{"formula": "hexagonal GaN", "case": "vacancy on the Ga sublattice next to a Mn dopant on a Ga site, charge +1, spin 2, about C1 symmetry, nucleus: Mn with 4 N at 1.68 to 1.86 Å, part of the defect and with the most spin", "xc": "PBEsol on HSE06 geometries", "remark": "transition-metal guests' couplings missed their lab check; a state with opposed spins is lower; the ground state is unsure; the orbital term is left out, and may be large", "isotropic ⁵⁵Mn hyperfine coupling a [MHz]": -41.9, "axial ⁵⁵Mn hyperfine coupling b (A∥ = a + 2b) [MHz]": -17.0}